Q: What does GGA-PBEsol give for RuBaGeO₆ (P312)?
A: The heat of formation is -1.70 eV per atom.

Q: What does HISS give for SnNiFe₂ (P4/mmm)?
A: The bulk modulus B is 122 GPa.